Simulation summary

stannite copper manganese tin sulfide, Mn 2p core level, reference: ferromagnetic MnP, in space group 62; DFT (r2SCAN); binding energy from the valence band top: 639.16 eV; binding energy shift: 0.46 eV; screening part of the shift: 1.12 eV
MgCd4S5 (R3m, #160); r²SCAN + SOC; undoped carriers of each sign (900 K): 5.2e+14 per cm³
BiTeCl on WSe2; r²SCAN+rVV10 with HSE06 band edges (remark: unreliable, as it has next to no gap); electron barrier from the lower sheet into the upper: -2.269 eV
Ti3AtCl7 (P1, #1); r²SCAN+U+rVV10; energy above hull: 8 meV/atom; density: 3.40 g/cm³; formation energy with spin-orbit coupling: -1.700 eV/atom
Ni2In-type MnFeGe; r²SCAN + SOC; orbital moments (spins along c, Mn): 0.028 μB; orbital moments (spins along c, Fe): 0.061 μB; orbital moments (spins along a, Mn): 0.024 μB; orbital moments (spins along a, Fe): 0.052 μB
CuRuO(AsO4) (P-1, #2); r²SCAN shifted to the HSE06 gap; refractive index at 589 nm (at 36° from b): 2.33; refractive index at 589 nm (at 55° from b): 2.92; refractive index at 589 nm (at 29° from c): 4.10
SrMnGe3 (P63/mmc); r²SCAN + SOC; orbital moments (spins along c, Mn): 0.016 μB; orbital moments (spins along a, Mn): 0.023 μB
β-gallium oxide, Zr substitutional on Ga next to a missing O atom; DFT (r2SCAN) (remark: Zr_Ga–v_O(+2) is lower with its parts further apart); metastable transition level above valence band (+2/+1): 0.97 eV
Pt9AuSn2 (P4/mmm, #123), 197Au Mössbauer resonance; DFT (r2SCAN); quadrupole splitting (Au): 0.07 mm/s
RbLuHgTe3 (Cmcm, #63); r²SCAN+rVV10; field gradient Vzz (Hg): -12.6 ×10²¹ V/m²; field gradient's asymmetry (Hg): 0.75; quadrupole coupling size (Hg): 118 MHz; highest NQR line (Hg): 64.5 MHz
YIn on F-terminated diamond(110); r²SCAN with HSE06 band edges (remark: this method failed its lab check); electron barrier: 2.21 eV
Eu2ZnAl7 (P4mm, #99); DFT (r2SCAN); electrons outside the atoms per formula unit: 0.55
NaTlOsF6 (P312, #149); DFT (r2SCAN); field gradient Vzz (Os): 38.7 ×10²¹ V/m²; field gradient's asymmetry (Os): 0.18; quadrupole coupling size (Os): 805 MHz; highest NQR line (Os): 405 MHz
Mn(SO4)2 (P-1); r²SCAN+U+rVV10; hole density of states mass: 9.2 m_e; effective density of valence states at 300 K: 7e+20 per cm³; distance to the next valence band of its spin: 0.00 eV
Ba2AuUS5 (Cmc21); r²SCAN+rVV10; mean Bader basin volume (Ba): 25.8 Å³; mean Bader basin volume (Au): 24.0 Å³; mean Bader basin volume (U): 18.9 Å³; mean Bader basin volume (S): 27.5 Å³
Nb3Pt4Al2 (C2/m, #12); DFT (r2SCAN); lowest plasmon: 16.30 eV
a-CoFeYP (atomic ratio Co:Fe:Y:P = 43:23:23:11); DFT (r2SCAN) (remark: a learned potential made the glass; the density missed its lab check); mean coordination by solid-angle shells: 11.730; mean bond length by solid-angle shells: 2.761 Å
La(CN2)F (Cmcm, #63); GW (G₀W₀@r²SCAN); calculated least direct gap: 4.85 eV; calculated band gap with spin-orbit coupling: 4.85 eV; calculated least direct gap with spin-orbit coupling: 4.85 eV
Sc3RhN (Cmcm, #63); DFT (r2SCAN); states at the Fermi level per eV per atom of its element (Sc 3d): 0.51; states at the Fermi level per eV per atom of its element (Rh 4d): 0.13; states at the Fermi level per eV per atom of its element (N 2p): 0.027
Bi2Cu5B4O14 (P-1), at 300 K; DFT (r2SCAN); lattice thermal conductivity (a): 2.2 W/(m K); lattice thermal conductivity (b): 2.3 W/(m K); lattice thermal conductivity (c): 2.3 W/(m K)
CaAg2F6 (P-1, #2); r²SCAN+rVV10 shifted to the HSE06 gap; refractive index at 589 nm (at 38° from b): 1.62; refractive index at 589 nm (at 49° from a): 1.84; refractive index at 589 nm (at 41° from c): 2.21
Ba2OTe (P4/nmm, #129), O interstitial, at the chemical potential limit most favorable to the defect; r²SCAN+rVV10 with HSE06 band edges (remark: further charges may be stable); formation energy with Fermi level at valence band top (charge 0): 1.41 eV; formation energy with Fermi level at valence band top (charge -1): 3.51 eV; formation energy with Fermi level at valence band top (charge -2): 4.57 eV
europium(II) bromide (EuBr2) (P4/n, #85); r²SCAN+U; Curie Weiss temperature: 2.0 K [lab value: EuBr2 (phase not stated): Curie-Weiss temperature = 0 K (90 to 292 K)]
C2/m CuAl(11-2) on Pnma LaAsTe(101); r²SCAN+rVV10 (remark: this method failed a lab check: work of separation); work of separation: 0.98 J/m²
Y7Au2Se2 (Imm2, #44), 197Au Mössbauer resonance; DFT (r2SCAN); quadrupole splitting (Au): 2.08 mm/s; field gradient Vzz (Au): 18.3 ×10²¹ V/m²; field gradient's asymmetry (Au): 0.67
La2Y3N4 (C2/m); DFT (r2SCAN); resistivity times mean free path along worst axis: 57.3 ×10⁻¹⁶ Ω m²
HgCd4Po5 (R3m, #160); r²SCAN+rVV10; field gradient Vzz (Hg): -0.60 ×10²¹ V/m²; field gradient's asymmetry (Hg): 0.00; quadrupole coupling size (Hg): 5.61 MHz; highest NQR line (Hg): 2.80 MHz
Tl2AlPu3O12 (C2/m); DFT (r2SCAN); magnetic moment: 0.00 μB/atom
Ni5Ge (Cmmm, #65); r²SCAN + SOC; magnetic anisotropy constant: 0.57 MJ/m³; magnetic anisotropy energy: 0.046 meV per magnetic atom; magnetic anisotropy field: 3.7 T; magnetic hardness parameter: 2.19; bound on the energy product: 30 kJ/m³
La2MgMnO6 (R-3, #148), temp. 300 K; r²SCAN+U; lattice thermal conductivity (a): 2.6 W/(m K); lattice thermal conductivity (b): 2.6 W/(m K); lattice thermal conductivity (c): 3.2 W/(m K)
antifluorite magnesium germanide, interstitial H; hybrid DFT (HSE06); transition level above valence band (+1/-1): 0.30 eV; transition level below conduction band (+1/-1): 0.21 eV
FrAuO2 (Cmcm); r²SCAN+rVV10; field gradient Vzz (Au): -14.6 ×10²¹ V/m²; field gradient's asymmetry (Au): 0.72; quadrupole coupling size (Au): 192 MHz; highest NQR line (Au): 104 MHz